[hybrid DFT (HSE06)] elemental silicon-I, Sn_Si-C_i, charge +1, spin 1/2, about Cs symmetry, nucleus: Si with 1 C at 1.78 Å and 3 Si at 2.31 to 2.65 Å, 1.78 Å from the atom with the most spin (remark: sensitive to the k-mesh; rough, as it's sensitive to the k-mesh; the isotropic part lacks core polarization): principal ²⁹Si hyperfine value (smallest in size) = 37.0 MHz, principal ²⁹Si hyperfine value (middle in size) = 39.7 MHz, principal ²⁹Si hyperfine value (largest in size) = 39.8 MHz
[hybrid DFT (HSE06)] 4H-carborundum [P6_3mc], Al_Si-O_i, 4H polytype, charge 0, spin 1/2, on the quasi-cubic site of Si, about Cs symmetry, nucleus: Si with 4 C at 1.82 to 1.88 Å, 1.82 Å from the atom with the most spin, mean of 2 alike (remark: the isotropic part lacks core polarization): principal ²⁹Si hyperfine value (smallest in size) = 30.1 MHz, principal ²⁹Si hyperfine value (middle in size) = 31.3 MHz, principal ²⁹Si hyperfine value (largest in size) = 33.4 MHz
[hybrid DFT (HSE06)] beta-trisilicon tetranitride, C_i defect, charge +3, spin 1/2, about Cs symmetry, nucleus: Si with 4 N at 1.72 to 1.75 Å, 4.32 Å from the atom with the most spin (remark: the isotropic part lacks core polarization): principal ²⁹Si hyperfine value (smallest in size) = -12.4 MHz, principal ²⁹Si hyperfine value (middle in size) = -12.4 MHz, principal ²⁹Si hyperfine value (largest in size) = -17.2 MHz
[hybrid DFT (HSE06)] m-hafnium dioxide, Si_Hf-V_O, charge +1, spin 1/2, on the O site with 3 Hf at a mean 2.08 Å, about C1 symmetry, nucleus: Si with 4 O at 1.67 to 1.72 Å, part of the defect, 3.33 Å from the atom with the most spin (remark: this charge is never the stable one; the isotropic part lacks core polarization): principal ²⁹Si hyperfine value (smallest in size) = 1.23 MHz, principal ²⁹Si hyperfine value (middle in size) = 2.34 MHz, principal ²⁹Si hyperfine value (largest in size) = 2.49 MHz